Relaxed structures from a DFT study of Zr(CH3CH(CH2)CH3)F3 adsorbed on Al-terminated D023-ZrAl3(110)

They can include metastable forms and reference structures, such as a clean host or a free molecule. Learned potentials proposed many of the starting structures, and made any amorphous part.

A slab (Al66C4F3H9Zr19), relaxed in rev-vdW-DF2 with the first 48 atoms held:
101
Lattice="12.1265 0 0 -0.2084 12.1247 0 0 0 27.5" pbc="T T F"
Al 6.063 0 6
Al 0.993 1.01 6
Al 8.05 2.021 6
Al 2.979 3.031 6
Al 10.036 4.042 6
Al 4.966 5.052 6
Al -0.104 6.062 6
Al 6.952 7.073 6
Al 1.882 8.083 6
Al 8.938 9.094 6
Al 3.869 10.104 6
Al 10.925 11.114 6
Al 3.529 0.505 7.417
Zr 10.662 1.439 7.417
Zr 5.437 2.602 7.417
Al 0.444 3.537 7.417
Al 7.502 4.546 7.417
Zr 2.508 5.481 7.417
Zr 9.41 6.644 7.417
Al 4.416 7.579 7.417
Al 11.474 8.588 7.417
Zr 6.481 9.523 7.417
Zr 1.256 10.685 7.417
Al 8.389 11.62 7.417
Al 6.063 0 8.834
Al 0.993 1.01 8.834
Al 8.05 2.021 8.834
Al 2.979 3.031 8.834
Al 10.036 4.042 8.834
Al 4.966 5.052 8.834
Al -0.104 6.062 8.834
Al 6.952 7.073 8.834
Al 1.882 8.083 8.834
Al 8.938 9.094 8.834
Al 3.869 10.104 8.834
Al 10.925 11.114 8.834
Zr 3.451 0.581 10.25
Al 10.584 1.516 10.25
Al 5.515 2.525 10.25
Zr 0.522 3.46 10.25
Zr 7.423 4.623 10.25
Al 2.43 5.558 10.25
Al 9.488 6.567 10.25
Zr 4.495 7.502 10.25
Zr 11.396 8.665 10.25
Al 6.403 9.599 10.25
Al 1.334 10.608 10.25
Zr 8.467 11.543 10.25
Al 6.064 0.005 11.569
Al 8.056 2.023 11.582
Al 10.033 4.034 11.583
Al 12.016 6.06 11.553
Al 1.887 8.079 11.615
Al 3.873 10.102 11.598
Al 1.01 1.028 11.715
Al 2.979 3.037 11.693
Al 4.977 5.079 11.723
Al 6.925 7.06 11.724
Al 8.933 9.093 11.693
Al 10.907 11.1 11.711
Zr 5.461 2.609 13.034
Zr 2.48 5.504 13.044
Zr 9.403 6.618 13.033
Zr 6.459 9.547 13.048
Zr 1.271 10.661 13.048
Zr 10.675 1.428 13.075
Al 3.475 0.582 13.336
Al 0.522 3.455 13.442
Al 7.423 4.621 13.428
Al 4.411 7.581 13.415
Al 11.389 8.639 13.355
Al 8.463 11.55 13.427
Al 6.102 0.04 14.205
Al 8.067 2.027 14.234
Al 10.033 4.025 14.234
Al 11.989 6.027 14.177
Al 1.816 8.04 14.412
Al 3.94 10.185 14.357
Al 3.011 3.056 14.476
Al 4.955 5.097 14.544
Al 6.91 7.076 14.545
Al 8.913 9.066 14.477
Al 1.009 1.015 14.626
Al 10.905 11.105 14.599
Zr 1.406 10.478 15.951
F 3.506 10.459 16.195
F 1.478 0.449 16.372
F 11.468 10.631 16.367
H 11.929 7.122 16.473
H 2.618 7.484 16.509
C 1.726 8.134 16.631
H 1.551 5.375 16.902
C 0.576 7.299 17.253
H 2.119 8.826 17.421
C 1.079 5.933 17.727
H 0.253 5.322 18.124
H 11.577 9.001 18.073
C -0.126 8.04 18.396
H 1.83 6.055 18.525
H 11.173 7.435 18.797
H 0.58 8.23 19.221

A slab (Al66C4F3H9Zr19), relaxed in rev-vdW-DF2 with the first 48 atoms held:
101
Lattice="12.1265 0 0 -0.2084 12.1247 0 0 0 27.5" pbc="T T F"
Al 6.063 0 6
Al 0.993 1.01 6
Al 8.05 2.021 6
Al 2.979 3.031 6
Al 10.036 4.042 6
Al 4.966 5.052 6
Al -0.104 6.062 6
Al 6.952 7.073 6
Al 1.882 8.083 6
Al 8.938 9.094 6
Al 3.869 10.104 6
Al 10.925 11.114 6
Al 3.529 0.505 7.417
Zr 10.662 1.439 7.417
Zr 5.437 2.602 7.417
Al 0.444 3.537 7.417
Al 7.502 4.546 7.417
Zr 2.508 5.481 7.417
Zr 9.41 6.644 7.417
Al 4.416 7.579 7.417
Al 11.474 8.588 7.417
Zr 6.481 9.523 7.417
Zr 1.256 10.685 7.417
Al 8.389 11.62 7.417
Al 6.063 0 8.834
Al 0.993 1.01 8.834
Al 8.05 2.021 8.834
Al 2.979 3.031 8.834
Al 10.036 4.042 8.834
Al 4.966 5.052 8.834
Al -0.104 6.062 8.834
Al 6.952 7.073 8.834
Al 1.882 8.083 8.834
Al 8.938 9.094 8.834
Al 3.869 10.104 8.834
Al 10.925 11.114 8.834
Zr 3.451 0.581 10.25
Al 10.584 1.516 10.25
Al 5.515 2.525 10.25
Zr 0.522 3.46 10.25
Zr 7.423 4.623 10.25
Al 2.43 5.558 10.25
Al 9.488 6.567 10.25
Zr 4.495 7.502 10.25
Zr 11.396 8.665 10.25
Al 6.403 9.599 10.25
Al 1.334 10.608 10.25
Zr 8.467 11.543 10.25
Al 8.048 2.023 11.598
Al 10.036 4.046 11.615
Al -0.098 6.066 11.555
Al 1.885 8.091 11.581
Al 3.862 10.101 11.582
Al 5.855 12.12 11.568
Al 1.013 1.024 11.71
Al 2.986 3.032 11.693
Al 4.992 5.064 11.724
Al 6.94 7.045 11.724
Al 8.938 9.086 11.693
Al 10.909 11.094 11.714
Zr 10.653 1.459 13.041
Zr 5.46 2.577 13.05
Zr 2.514 5.505 13.036
Zr 9.436 6.619 13.047
Zr 6.455 9.514 13.033
Zr 1.243 10.696 13.072
Al 8.445 11.538 13.331
Al 3.454 0.573 13.424
Al 0.524 3.488 13.359
Al 7.498 4.548 13.436
Al 4.491 7.504 13.425
Al 11.394 8.672 13.439
Al -0.07 6.101 14.176
Al 1.885 8.102 14.232
Al 3.849 10.097 14.234
Al 5.816 12.082 14.203
Al 7.984 1.93 14.346
Al 10.08 4.076 14.407
Al 3.005 3.056 14.476
Al 5.004 5.049 14.548
Al 6.956 7.033 14.546
Al 8.905 9.067 14.477
Al 1.015 1.011 14.605
Al 10.905 11.117 14.632
Zr 10.525 1.652 15.952
F 8.422 1.625 16.171
F 0.471 1.447 16.376
F 10.441 11.668 16.38
H 10.482 5 16.451
C 10.54 3.909 16.634
H 11.633 3.748 16.794
H 7.801 3.943 16.999
H 8.467 5.38 17.808
C 9.759 3.647 17.941
C 8.37 4.284 17.876
H 9.61 2.549 18.105
H 7.783 4.048 18.776
H 10.72 5.228 19.083
H 11.534 3.652 19.222
C 10.551 4.142 19.157
H 10.005 3.943 20.092

A slab (Al66C4F3H9Zr19), relaxed in rev-vdW-DF2 with the first 48 atoms held:
101
Lattice="12.1265 0 0 -0.2084 12.1247 0 0 0 27.5" pbc="T T F"
Al 6.063 0 6
Al 0.993 1.01 6
Al 8.05 2.021 6
Al 2.979 3.031 6
Al 10.036 4.042 6
Al 4.966 5.052 6
Al -0.104 6.062 6
Al 6.952 7.073 6
Al 1.882 8.083 6
Al 8.938 9.094 6
Al 3.869 10.104 6
Al 10.925 11.114 6
Al 3.529 0.505 7.417
Zr 10.662 1.439 7.417
Zr 5.437 2.602 7.417
Al 0.444 3.537 7.417
Al 7.502 4.546 7.417
Zr 2.508 5.481 7.417
Zr 9.41 6.644 7.417
Al 4.416 7.579 7.417
Al 11.474 8.588 7.417
Zr 6.481 9.523 7.417
Zr 1.256 10.685 7.417
Al 8.389 11.62 7.417
Al 6.063 0 8.834
Al 0.993 1.01 8.834
Al 8.05 2.021 8.834
Al 2.979 3.031 8.834
Al 10.036 4.042 8.834
Al 4.966 5.052 8.834
Al -0.104 6.062 8.834
Al 6.952 7.073 8.834
Al 1.882 8.083 8.834
Al 8.938 9.094 8.834
Al 3.869 10.104 8.834
Al 10.925 11.114 8.834
Zr 3.451 0.581 10.25
Al 10.584 1.516 10.25
Al 5.515 2.525 10.25
Zr 0.522 3.46 10.25
Zr 7.423 4.623 10.25
Al 2.43 5.558 10.25
Al 9.488 6.567 10.25
Zr 4.495 7.502 10.25
Zr 11.396 8.665 10.25
Al 6.403 9.599 10.25
Al 1.334 10.608 10.25
Zr 8.467 11.543 10.25
Al 8.05 2.016 11.583
Al 10.022 4.033 11.569
Al 12.018 6.052 11.623
Al 1.898 8.086 11.601
Al 3.876 10.115 11.565
Al 5.857 12.123 11.584
Al 1.011 1.018 11.709
Al 2.962 3.026 11.721
Al 4.97 5.065 11.72
Al 6.937 7.055 11.708
Al 8.943 9.092 11.692
Al 10.922 11.109 11.705
Zr 5.452 2.583 13.036
Zr 9.405 6.609 13.015
Zr 1.277 10.675 13.05
Zr 10.672 1.417 13.063
Zr 2.482 5.506 13.055
Al 11.486 8.555 13.14
Zr 6.517 9.512 13.074
Al 3.478 0.568 13.397
Al 0.5 3.485 13.414
Al 7.435 4.585 13.387
Al 4.494 7.51 13.407
Al 8.515 11.505 13.499
Al 8.055 1.997 14.231
Al 10.014 4.018 14.208
Al 3.906 10.127 14.195
Al 5.879 12.12 14.232
Al 1.961 8.088 14.348
Al 11.999 6.019 14.409
Al 1.033 1.049 14.502
Al 2.981 3.036 14.529
Al 4.965 5.045 14.528
Al 6.929 7.009 14.516
Al 8.904 8.992 14.628
Al 11.024 11.171 14.668
Zr 11.526 8.737 15.895
F 1.515 8.415 16.133
F 11.677 6.555 16.156
F 9.456 8.556 16.387
H 11.229 11.938 16.814
C 11.077 10.846 16.926
H 1.727 10.873 16.922
H 10.032 10.719 17.252
C 1.294 11.001 17.925
H 0.068 9.241 17.999
C -0.094 10.367 18.039
H 1.214 12.083 18.12
H 1.99 10.57 18.659
C 11.423 10.579 19.43
H 10.454 10.068 19.523
H 11.259 11.654 19.599
H -0.033 10.203 20.218

A slab (Al66C4F3H9Zr19), relaxed in rev-vdW-DF2 with the first 48 atoms held:
101
Lattice="12.1265 0 0 -0.2084 12.1247 0 0 0 27.5" pbc="T T F"
Al 6.063 0 6
Al 0.993 1.01 6
Al 8.05 2.021 6
Al 2.979 3.031 6
Al 10.036 4.042 6
Al 4.966 5.052 6
Al -0.104 6.062 6
Al 6.952 7.073 6
Al 1.882 8.083 6
Al 8.938 9.094 6
Al 3.869 10.104 6
Al 10.925 11.114 6
Al 3.529 0.505 7.417
Zr 10.662 1.439 7.417
Zr 5.437 2.602 7.417
Al 0.444 3.537 7.417
Al 7.502 4.546 7.417
Zr 2.508 5.481 7.417
Zr 9.41 6.644 7.417
Al 4.416 7.579 7.417
Al 11.474 8.588 7.417
Zr 6.481 9.523 7.417
Zr 1.256 10.685 7.417
Al 8.389 11.62 7.417
Al 6.063 0 8.834
Al 0.993 1.01 8.834
Al 8.05 2.021 8.834
Al 2.979 3.031 8.834
Al 10.036 4.042 8.834
Al 4.966 5.052 8.834
Al -0.104 6.062 8.834
Al 6.952 7.073 8.834
Al 1.882 8.083 8.834
Al 8.938 9.094 8.834
Al 3.869 10.104 8.834
Al 10.925 11.114 8.834
Zr 3.451 0.581 10.25
Al 10.584 1.516 10.25
Al 5.515 2.525 10.25
Zr 0.522 3.46 10.25
Zr 7.423 4.623 10.25
Al 2.43 5.558 10.25
Al 9.488 6.567 10.25
Zr 4.495 7.502 10.25
Zr 11.396 8.665 10.25
Al 6.403 9.599 10.25
Al 1.334 10.608 10.25
Zr 8.467 11.543 10.25
Al 8.044 2.016 11.556
Al 10.039 4.037 11.615
Al -0.103 6.059 11.599
Al 1.882 8.089 11.567
Al 3.876 10.106 11.582
Al 5.851 12.116 11.582
Al 1.005 1.039 11.723
Al 2.952 3.019 11.724
Al 4.958 5.051 11.691
Al 6.935 7.058 11.711
Al 8.956 9.112 11.716
Al 10.925 11.121 11.693
Zr 10.636 1.461 13.045
Zr 5.43 2.577 13.032
Zr 2.483 5.509 13.05
Zr 9.423 6.617 13.043
Zr 1.282 10.696 13.033
Zr 6.497 9.511 13.076
Al 11.418 8.671 13.329
Al 3.453 0.581 13.426
Al 0.439 3.544 13.429
Al 7.415 4.597 13.362
Al 4.494 7.51 13.425
Al 8.473 11.53 13.446
Al 8.015 1.982 14.178
Al 1.928 8.133 14.201
Al 3.889 10.114 14.234
Al 5.855 12.108 14.233
Al 9.965 3.995 14.408
Al -0.029 6.174 14.354
Al 0.987 1.056 14.544
Al 2.94 3.036 14.547
Al 4.935 5.026 14.472
Al 10.96 11.138 14.479
Al 6.941 7.073 14.6
Al 8.964 9.079 14.638
Zr 9.568 6.405 15.964
F 11.667 6.533 16.183
H 10.077 3.051 16.446
F 7.475 6.622 16.351
F 9.438 8.515 16.38
H 7.24 3.955 16.629
C 10.04 4.14 16.646
H 11.065 4.385 16.981
H 7.873 2.536 17.497
C 7.715 3.626 17.566
C 9.048 4.328 17.818
H 8.814 5.417 17.983
H 7.007 3.814 18.387
H 9.923 2.802 19.088
C 9.683 3.875 19.14
H 10.615 4.421 19.345
H 8.994 4.034 19.983

A slab (Al66C4F3H9Zr19), relaxed in rev-vdW-DF2 with the first 48 atoms held:
101
Lattice="12.1265 0 0 -0.2084 12.1247 0 0 0 27.5" pbc="T T F"
Al 6.063 0 6
Al 0.993 1.01 6
Al 8.05 2.021 6
Al 2.979 3.031 6
Al 10.036 4.042 6
Al 4.966 5.052 6
Al -0.104 6.062 6
Al 6.952 7.073 6
Al 1.882 8.083 6
Al 8.938 9.094 6
Al 3.869 10.104 6
Al 10.925 11.114 6
Al 3.529 0.505 7.417
Zr 10.662 1.439 7.417
Zr 5.437 2.602 7.417
Al 0.444 3.537 7.417
Al 7.502 4.546 7.417
Zr 2.508 5.481 7.417
Zr 9.41 6.644 7.417
Al 4.416 7.579 7.417
Al 11.474 8.588 7.417
Zr 6.481 9.523 7.417
Zr 1.256 10.685 7.417
Al 8.389 11.62 7.417
Al 6.063 0 8.834
Al 0.993 1.01 8.834
Al 8.05 2.021 8.834
Al 2.979 3.031 8.834
Al 10.036 4.042 8.834
Al 4.966 5.052 8.834
Al -0.104 6.062 8.834
Al 6.952 7.073 8.834
Al 1.882 8.083 8.834
Al 8.938 9.094 8.834
Al 3.869 10.104 8.834
Al 10.925 11.114 8.834
Zr 3.451 0.581 10.25
Al 10.584 1.516 10.25
Al 5.515 2.525 10.25
Zr 0.522 3.46 10.25
Zr 7.423 4.623 10.25
Al 2.43 5.558 10.25
Al 9.488 6.567 10.25
Zr 4.495 7.502 10.25
Zr 11.396 8.665 10.25
Al 6.403 9.599 10.25
Al 1.334 10.608 10.25
Zr 8.467 11.543 10.25
Al 8.05 2.023 11.598
Al 10.036 4.047 11.613
Al -0.098 6.065 11.553
Al 1.885 8.092 11.582
Al 3.862 10.101 11.582
Al 5.855 12.121 11.567
Al 1.012 1.025 11.71
Al 2.986 3.032 11.693
Al 4.992 5.064 11.723
Al 6.941 7.046 11.722
Al 8.938 9.087 11.693
Al 10.909 11.096 11.714
Zr 10.655 1.463 13.043
Zr 2.514 5.506 13.036
Zr 9.436 6.618 13.046
Zr 6.455 9.516 13.032
Zr 5.462 2.577 13.05
Zr 1.242 10.696 13.072
Al 8.446 11.54 13.326
Al 3.455 0.574 13.422
Al 0.524 3.488 13.371
Al 7.496 4.549 13.436
Al 4.489 7.506 13.422
Al 11.393 8.673 13.436
Al -0.07 6.104 14.172
Al 1.884 8.103 14.233
Al 3.849 10.098 14.234
Al 5.817 12.083 14.202
Al 7.991 1.93 14.348
Al 10.072 4.077 14.415
Al 3.008 3.056 14.476
Al 5.004 5.05 14.545
Al 6.953 7.038 14.539
Al 8.904 9.068 14.476
Al 1.016 1.008 14.605
Al 10.906 11.115 14.633
Zr 10.534 1.656 15.963
F 8.426 1.608 16.167
H 10.645 4.969 16.34
F 0.483 1.43 16.378
F 10.44 11.666 16.376
C 10.524 3.917 16.674
H 11.584 3.659 16.924
H 7.702 3.791 17.104
H 8.286 5.469 17.171
C 8.271 4.51 17.713
C 9.691 4.013 17.985
H 9.079 1.926 18.379
H 10.194 4.781 18.603
H 7.724 4.663 18.656
C 9.694 2.725 18.822
H 10.718 2.346 18.988
H 9.264 2.919 19.816
